Computed values

Crystal & Symmetry & System & Method & Result \\
\hline
MgCd3Se4 & Amm2 & -3% uniaxial strain along [100] & revPBE & hole mass (harmonic mean over directions) 0.252 m_e; energy relative to the unstrained cell 3.790 meV/atom; uniaxial stress, positive in tension -1.334 GPa \\
zirconium diselenide & #225 & - & r2SCAN+rVV10 & volume 23.6 Å³/atom \\